{"compound": "Rb2AgAlBr6", "space_group": "Fm-3m", "method": "HSE06 hybrid DFT", "calculated minimum direct energy gap [eV]": 2.418}
{"compound": "SrSi₄O₉", "space_group": "C2", "method": "DSH", "calculated minimum direct energy gap [eV]": 8.741}
{"compound": "HRhS2", "space_group": "Pmn21", "system": "-2% biaxial strain in the (010) plane", "method": "HSE06+D3", "calculated minimum direct energy gap [eV]": 1.820, "total energy per atom referenced to zero strain [meV per atom]": 7.807, "mean in-plane normal stress in the tension-positive convention [GPa]": -4.178}
{"compound": "Cd2STe", "space_group": "Pmn21", "system": "at 1.5 GPa", "method": "MS2", "calculated minimum direct energy gap [eV]": 0.722}
{"compound": "GaAl2BN4", "space_group": "I-42m", "system": "-3% biaxial strain in the (001) plane, other dimensions held", "method": "HSE06 hybrid DFT", "calculated minimum direct energy gap [eV]": 4.516}
{"compound": "MgRb₂GeTe₄", "space_group": "I-42m", "method": "GGA-PBEsol", "calculated minimum direct energy gap [eV]": 0.815}
{"compound": "Li₃Cs₃P₂", "space_group": "R-3m", "method": "evGW@r2SCAN", "calculated minimum direct energy gap [eV]": 3.134}
{"compound": "AlGa₃As₄", "space_group": "Cm", "measured": "Ga0.75Al0.25As (alloy, F-43m): band gap = 1.81 eV (film, 300 K, direct, reflectivity)", "method": "GGA-PBEsol", "calculated minimum direct energy gap [eV]": 0.422}
{"compound": "Mg5ZnO6", "space_group": "P-6m2", "system": "+2% biaxial strain in the (11-20) plane", "method": "WC", "calculated minimum direct energy gap [eV]": 2.769}
{"compound": "K4Na2PAs", "space_group": "P-6m2", "system": "on the lattice of K4Na2PSb", "method": "HSE06 hybrid DFT", "calculated minimum direct energy gap [eV]": 0.646}
{"compound": "AlCd₂AgTe₄", "space_group": "I-42m", "system": "pressurized to 4.5 GPa", "method": "HSE06 hybrid DFT", "calculated minimum direct energy gap [eV]": 2.087}
{"compound": "Al₂Mg₂Se₅", "space_group": "P-3m1", "method": "TASK", "calculated minimum direct energy gap [eV]": 3.081}